Computed values

Formula, Space group, Method, Formation energy [eV/atom]
rhombohedral CSbO₃, R3̄m, LDA, -1.43